DFT results

At the PBEsol+DMFT level, Mn₃Ge (I4/mmm) (ε_biax = -0.5% in the (100) plane) (remark: not the ground state) shows a maximum long-time d-shell magnetic moment in the paramagnetic phase of 1.997 μB and a largest instantaneous d-shell magnetic moment of 2.616 μB.

At the r²SCAN level, CsRbSc₂O₄ (P-6m2) shows a lowest zone-center optical phonon frequency (negative if imaginary) of 56.13 cm^-1, a mean electronic dielectric constant ε_∞ of 3.997, a long-wavelength index of refraction (isotropic average) of 1.999 and a n_e − n_o of -0.111.

At the r²SCAN level, CdHg₃ZnS₅ (R3m) shows an electron band mass of 0.05 m0.

At the SevenNet-0 (machine-learned potential) level, YScAu₂O₆ (P2/m) (remark: without LO-TO splitting) shows a top zone-centre optical mode of 696 cm^-1.